Computed values

Q: What does r2SCAN+rVV10 give for one Ne atom in amorphous ZrSiO4 (at one cell's bottleneck, in a ring of 2 Zr, 4 Si and 6 O atoms, centred 1.61 Å from the nearest atom of the undisturbed glass, closest contact Ne to O 2.32 Å, at the transition state) (remark: a learned potential made the glass)?
A: The neon partial charge from Bader analysis is -0.04 e, the max. glass-atom displacement is 0.72 Å and the glass deformation energy E_def is 0.63 eV.